Computed values

At the rev-vdW-DF2 level, SiH3SiH2SiH2 on Si-terminated CoSi2(111) with a preadsorbed CO density of 3.6 × 10¹⁴ cm⁻² (1.12 nm² cell) shows a net Bader charge on the adsorbate of -0.03 e, a work function change on adsorption of -0.43 eV and a highest harmonic wavenumber of the adsorbate of 2165 cm-1.
At the ωB97M-V//ωB97X-D3(BJ) level, the gas-phase ligand exchange TaH3Cp2 + AlCl3 → TaH3CpCl + AlCpCl2 (remark: not checked against measurements) shows a transition-state enthalpy at 298 K (relative to the separated reactants, singlet path, step 1 of 2) of 85.9 kJ/mol.
At the PBEsol on r2SCAN geometries level, an extra Ag atom in amorphous SiOCN with 11% H (charge -1, Fermi level at mid-gap, mean over cells' lowest sites) (remark: not checked against measurements; the glass is a bond-switching model) shows a solution energy (against bulk Ag) of 2.36 eV and a solution energy (against a free Ag atom) of -0.73 eV.
At the HSE06-D3(BJ)//r2SCAN+rVV10 level, the reaction Ga(CH3)3(g) + H* → Ga(CH3)2* + CH4(g) (exchange with a surface group; the two bonds swap partners) at a surface Ge atom next to Si on 2×1-reconstructed silicon (001) surface passivated with hydrogen (2.36 nm² cell) (remark: not checked against measurements) shows an activation barrier (from the adsorbed state) of 0.90 eV, a transition-state energy (relative to the separated reactants) of 0.36 eV, a reverse barrier (from the adsorbed products) of 1.78 eV and an overall barrier (largest rise from any state to a later one, desorption included) of 0.90 eV.
According to r2SCAN+rVV10, one H2 molecule in a-Y2O3 (at one cell's lowest site, centred 2.44 Å from the nearest atom of the undisturbed glass, closest contact H to O 2.10 Å) (remark: not checked against measurements; a learned potential made the glass; for the intact gas, which may also react with the glass) has a solution energy (from the free gas, negative if bound) of -0.06 eV and a zero-point correction to the solution energy of 0.14 eV.
According to HSE06-D3(BJ)//r2SCAN+rVV10, the etch reaction LiF(s) + H2O(g) → Li(OH)(g) + HF(g) of bulk LiF (Fm-3m) (remark: only r2SCAN+rVV10 has a lab check's verdict) has an overall reaction energy per atom removed of 3.88 eV.
At the RPBE level, Cu diffusion along the coincidence interface of Ru(0001) with bcc Ta(110) (matched at 6:5 surface cells, rotated by 19.5°, Ta strained by 0.2% and -1.8%) (remark: the same calculation in r2SCAN missed its lab check; an idealized interface; metastable, as the host can rebuild around the defect) shows an energy of the pair of substitutional Cu and a vacancy on Ru sites above the most stable state of Cu there of 1.69 eV and an energy of the Cu interstitial or interstitialcy above the most stable state of Cu there of 2.57 eV.
According to r2SCAN-D4//ωB97X-D3(BJ), the exchange reaction GeH4(g) + Al(CH3)2Cl(g) → GeH3Cl(g) + AlH(CH3)2(g) (remark: not checked against measurements; the saddle lies below the separated products) has an activation enthalpy at 298 K (from separated reactants, singlet path) of 91.9 kJ/mol.
At the r2SCAN level, an O atom (bonded to 4 In; to 4 In and 1 Zn without the defect; 3.51 Å from the defect) at an O vacancy holding one H (charge -1; as H on metal; the missing O was bonded to 2 In and 2 Zn; nearest metals In at 1.7 Å, In at 2.0 Å, Zn at 2.3 Å, Zn at 2.9 Å and Ga at 3.6 Å) in a-InGaZnO (In:Ga:Zn = 5:1:3) (remark: such values missed their lab check; a learned potential made the glass; it may ionize in a larger cell; metals trap two of the electrons, and in HSE06 such forms are almost never as stable as charge +1; the sign means little, as η is near 1) shows a quadrupole coupling C_Q of ¹⁷O of -2.31 MHz and a field-gradient asymmetry η of 0.98.
At the RPBE//r2SCAN+rVV10 level, I/Ru(0001) with 7.9 I atoms nm⁻² adsorbed on the originally clean surface (0.76 nm² cell) (remark: r2SCAN+rVV10 missed its lab check on level shifts) shows a work function of 4.15 eV and a change in work function from the unmodified surface of -0.65 eV.
According to B3LYP-D4/C-PCM, the transition state in the aqueous cleavage of the Si-O bond of Si(CH2Cl)(CH3)2-OSiH3 (a cluster model of a silylated oxide or low-k film) by H3PO4 (3 further explicit waters, etchant at 1 mol/L, direct path with no adduct; at this point: Si-O forms, Si-O breaks and 3 H transfers) has a Si-O distance (bond to the leaving group) of 1.871 Å, a magnitude of the imaginary frequency of 593 cm-1, a Si-O distance (forming bond) of 2.058 Å and an angle between the forming bond and the bond to the leaving group of 176 degrees.
At the r2SCAN+rVV10 level, one N atom on free-standing graphene with a divacancy rebuilt as three pentagons and three heptagons (remark: barely checked against measurements) shows a binding energy (at its deepest site, against the free atom, positive if bound) of 3.72 eV, an energy relative to ½ N2 (at its deepest site) of 1.05 eV and an energy relative to an adatom on the pristine sheet (at its deepest site) of -3.27 eV.